Calculated properties

With DFT-r2SCAN, we obtain for the P-doped Σ19 (116)[1-10] symmetric tilt grain boundary of bcc Mo (substituted for Mo, areal solute concentration 1.63 atoms/nm²) a nearest-neighbour P–Mo spacing (minimum) of 2.47 angstrom, a net atomic charge of the P solute from Bader analysis of -1.20 e and an expansion normal to the boundary relative to the clean boundary of -0.15 angstrom.
With optB88-vdW//rev-vdW-DF2, we obtain for PH3 adsorbed on Cu(111) (remark: the same calculation in rev-vdW-DF2 missed its lab check) an adsorption energy (negative values indicate binding) of -0.78 eV.
Calculations on the aqueous-phase ligand exchange equilibrium [In(H2O)6]³⁺ + NH3 ⇄ [In(NH3)(H2O)5]³⁺ + H2O with r²SCAN-D4/SMD//B3LYP-D4 with no outer waters (remark: the same calculation in ωB97M-V/SMD missed its lab check; the method's mean absolute error on like measurements is 8.8 log units) yield a log stability constant (log₁₀ K) at 25 °C of 9.0.
With r²SCAN+rVV10, we obtain for Mg/O co-substituted wurtzite AlN (2.08% of cation sites Mg, 2.08% of anion sites O) (no applied stress, one SQS realization with cell contents Al47MgN47O) (remark: this method missed its lab check) an electromechanical coupling factor kt² of 7.2 %.
Calculations on the (100) surface of NiSi2 (Fm-3m) (outer planes as cut: Ni/Si2/Ni/Si2 at depths of 0.0/1.4/2.7/4.1 Å) with optB88-vdW//rev-vdW-DF2 (remark: not checked against measurements; in this method the crystal is unstable against its neighbouring phases) yield a surface energy σ (at mid-range chemical potentials) of 1.68 J m⁻².
Calculations on the reaction C=C + HF → C(F)-CH of one molecule with one C=C bond in hydrogenated amorphous carbon (a-C:H) with 36% H (modelled as C96H54) (at one 1.32 Å bond picked as typical, with the attacked C bonded to 3 C, and the double bond's other C to 3 C at angles of 116° and 126° to the bond) with transition-state theory on r²SCAN+rVV10 (remark: not checked against measurements; the glass is a bond-switching model; no tunnelling or back reaction) yield a log10 of the pre-exponential factor in s⁻¹ at 900 °C, including the zero-point contribution of 11.9.
With BEEF-vdW on rescaled rev-vdW-DF2 geometries, we obtain for Br in place of one Si atom in the top plane of the Si-terminated IrSi(011) surface (axes b < a < c, Br relaxes off the site) (remark: the same calculation in rev-vdW-DF2 missed its lab check on pure metals; reference state: a whole plane shifted sideways, so it may depend on the slab's size) an E_seg (vs. equivalent site 4.5 Å deep, negative when this site is preferred) of -3.24 eV.
With LAK + Landauer transport, we obtain for Al substituting for Ru at the Σ3 (111)[1-10] symmetric tilt grain boundary in CsCl-type RuAl (areal solute density 6.49 atoms/nm²) (remark: the same calculation in r2SCAN missed its lab check on pure metals' clean boundaries; may not be converged) an added area-specific resistance vs. the undoped boundary of 1.49 fΩ m², a Sharvin-corrected specific resistance of 3.02 fΩ m², a R̄ of 80.7 % and an area-normalised Landauer conductance, G/A of 0.2675 ×10¹⁵ S/m².
With HISS, we obtain for the Cl-for-O substitution in amorphous In-Ga oxide with 1 In to every 2 Ga (at an O site originally bonded to Ga at 1.79 Å, Ga at 1.83 Å) (remark: a learned potential made the glass; not checked against measurements; one site in one model) a (1+/1-) thermodynamic transition level below the conduction band edge of 0.12 eV.
Calculations on the I⁻ + SnBrI2⁺ ion-pair channel of gas-phase SnBrI3 under electron impact with PBE0-D3(BJ)//ωB97X-D3(BJ) (remark: not checked against measurements) yield a thermochemical reaction threshold ΔE(0 K) of 7.19 eV.
With optB88-vdW//rev-vdW-DF2, we obtain for the reaction N2* → 2 N* on N/Ti-terminated TiN(100) (remark: not checked against measurements) a reaction energy with each species adsorbed separately of 2.58 eV.
Calculations on the reaction Ru(EtCp)* + H2 → RuH(EtCp)* + H* (with that H on an atom that held the fragment) on amorphous Si3N4 with 4.3 NH2 and 4.3 NH per nm², carrying the product of N-H* + Ru(EtCp)(dmpd) → N-Ru(EtCp)* + Hdmpd (surface cell area 1.16 nm²) with r²SCAN+rVV10 (remark: not checked against measurements; a higher saddle may lie on the way; an unconfirmed saddle; includes a rearrangement of the surface; its edge-sharing tetrahedra may be unusually reactive; one patch of a glass that a learned potential made; the precursor's own reaction is doubtful; the reference surface relaxed to a lower form; the slab has a lower form) yield an activation energy from the adsorbed state of 0.91 eV.
Calculations on Si–N bond cleavage by F⁻ in the silicon nitride cluster model Si(NH2)F2-NHSiH3 in aqueous solution (3 added explicit waters, c(etchant) = 1 mol/L, along the associative path) with r²SCAN-D4/SMD//B3LYP-D4 (remark: this method missed its lab check) yield a complexation free energy at 25 °C (reactant complex minus separated reactants) of 22.3 kJ/mol, a ΔG of TS1 for Si-O bond formation at 25 °C with respect to the separate reactants of 48.0 kJ/mol, a free energy of intermediate 1 (adduct) at 25 °C with respect to the separated reactants of 20.9 kJ/mol, a Gibbs free energy of TS2 (2 H transfers) relative to the separated reactants at 25 °C of 37.6 kJ/mol, a free energy of intermediate 2 (an adduct) with respect to the isolated reactants at 25 °C of 11.6 kJ/mol and a ΔG(TS3, 2 H transfers) vs. separated reactants at 25 °C of 5.0 kJ/mol.
With DFT-r2SCAN, we obtain for the Mg_Al defect in Al3Ni2 (P-3m1) (Al 2d site) (remark: not checked against measurements) a defect formation energy relative to the lowest-energy Mg site at the Ni-rich limit where a native defect becomes spontaneous of 0.00 eV, a defect formation energy relative to the lowest-energy Mg site at the Al-rich limit where a native defect becomes spontaneous of 0.41 eV and a ΔEf relative to the most stable Mg site (midpoint chemical potentials) of 0.08 eV.
With DD-RSH-CAM, we obtain for interstitial N in alpha-Al2O3 (R-3c) a nearest-neighbour N–O distance, charge state +3 of 1.39 angstrom, a nearest-neighbour N–O distance, charge state +1 of 1.21 angstrom, a nearest-neighbour N–O distance, charge state 0 of 1.34 angstrom and a nearest-neighbour N–O distance, charge state -1 of 1.45 angstrom.
Calculations on an isolated pair of neutral Ar and Au atoms (lowest electronic state found, spin-unrestricted) with scalar-relativistic r²SCAN yield a difference between the numbers of majority- and minority-spin electrons at 0.7 Å of 1, a difference between the numbers of majority- and minority-spin electrons at 0.8 Å of 1, a difference between the numbers of majority- and minority-spin electrons at 0.9 Å of 1, a difference between the numbers of majority- and minority-spin electrons at 1 Å of 1, a difference between the numbers of majority- and minority-spin electrons at 1.1 Å of 1 and a difference between the numbers of majority- and minority-spin electrons at 1.2 Å of 1.
Calculations on the gas-phase reaction InH2Me → InH2 + Me with PBE0-D3(BJ) yield a r(In-C), leaving ligand, reactant geometry of 2.153 angstrom, a total Mayer-Wiberg bond order to the leaving ligand of 0.89, a relaxed bond force constant k_relaxed for the bond that dissociates of 194 N/m, a net Bader charge on the leaving group in the reactant of -0.39 e and an electronic dissociation energy to unrelaxed fragments of 310 kJ/mol.
With rev-vdW-DF2//r²SCAN+rVV10, we obtain for the reaction O-SiH(NMe2)2* → O-SiH2(NMe2)* + MeN=CH2 (β-hydride elimination; following O-H* + SiH(NMe2)3 → O-SiH(NMe2)2* + HNMe2; the grafted Si is bonded to one O of the surface) on α-cristobalite SiO2(101) with 4.9 Q3 silanols (single Si-OH) per nm² (1.63 nm² supercell) (remark: not checked against measurements) a reaction energy ΔEr to the isolated products of 2.16 eV, a best-site reaction energy, products separated of 1.90 eV, a reaction energy ΔE before by-product desorption, products adsorbed of 1.51 eV and an E_des of the gaseous product of 0.64 eV.
Calculations on a rutile-type TiO2–SiO2 superlattice with (001) interfaces (3/1 periodicity in cation planes, stress-free lattice of Amm2 symmetry, a ≤ b taken along the ideal rutile axes) with r²SCAN+rVV10 (remark: not checked against measurements; undoped rutile TiO2 comes out much too soft) yield a mean polar off-centring of titanium along the a axis of 0.083 angstrom, an average polar shift of Ti in the b direction of 0.083 angstrom and an average Ti polar off-centering along c of 0.000 angstrom.
Calculations on zinc-blende SiC (3C, F-43m) with 3.12% N substitution on the Si sublattice (1.5×10²¹ dopants/cm³) (ordered neutral dopants, r2SCAN lattice parameters of the pristine host, site symmetry 3m, spin-orbit coupling neglected) with TASK on r²SCAN geometries (remark: not checked against measurements; one dopant per cell can't show mixed charge states) yield a number of itinerant carriers in the host bands per dopant of 0.00.
With harmonic transition-state theory on RPBE//rev-vdW-DF2, we obtain for the reaction CHNH2* → CNH2* + H* on N-terminated ε-TaN(10-11) a lg(k_fwd/s⁻¹) at 200 °C of 3.2, a lg(k_fwd/s⁻¹) at 300 °C of 4.9, a lg(k_fwd/s⁻¹) at 400 °C of 6.2 and a 300 °C reverse rate constant per site at unit coverages, log10(k/s⁻¹) of 2.0.
Calculations on the Mn_Al defect in nickel monoaluminide (Pm-3m) with r²SCAN + defect scattering theory (remark: not checked against measurements) yield a residual resistivity per atomic percent in the dilute limit of 2.90 μΩ cm per at.%.
Calculations on the elementary step Mo(NH)(CO)2* → Mo(NH)(CO)* + CO* on the Mo/N termination of β-Mo2N(001) with harmonic transition-state theory on RPBE//rev-vdW-DF2 yield a lg(k_fwd/s⁻¹) at 200 °C of 4.4, a lg(k_fwd/s⁻¹) at 300 °C of 5.8, a lg(k_fwd/s⁻¹) at 400 °C of 6.8 and a 300 °C reverse rate constant per site at unit coverages, log10(k/s⁻¹) of 6.6.
With LAK on r²SCAN geometries, we obtain for a Zn atom (neighbours O at 1.90, 1.94 and 1.96 Å; nearest metal Ga at 2.97 Å; 3.85 Å from the defect) at an O vacancy (charge +1; the missing O was bonded to 1 Ga and 3 Zn; nearest metals Ga at 2.0 Å, Zn at 2.1 Å, Zn at 2.3 Å, Zn at 2.4 Å and Zn at 3.5 Å) in amorphous gallium zinc oxide with an atomic Ga:Zn ratio of 1:2 (remark: a learned potential made the glass; this form is never the stable one in HSE06) a s-like net spin within the atom's PAW radius of 0.004 electrons, a p spin population ρp inside the atom's PAW sphere of 0.002 electrons and a d contribution to the atomic spin moment inside the PAW sphere of 0.001 electrons.